Computed values

Cu (110), 7.6 Å thick film
functional: PBEsol
remark: doubtful
density of states within about 0.2 eV of the Fermi level: 0.404 states/eV per atom

tetragonal In4CuAg (100) (space group I422), 13.5 Å thick film
functional: r2SCAN
remark: doubtful
density of states within about 0.2 eV of the Fermi level: 0.384 states/eV per atom